Simulation summary

Formula & Case & Method & Bader charge of the reacting O atom in the activated complex [e] & Bader charge of the reacting F atom in the activated complex [e] \\
\hline
α-cristobalite SiO$_{2}$(101) with 4.9 F atoms per nm² & etch step (*O)SiF3 + *Si-F → *O-*Si + SiF4(g) (SiF4 leaving, with a neighbour's F; once the site has reacted with 2 HF), 1.63 nm² supercell & r2SCAN+rVV10 & -1.68 & -0.87 \\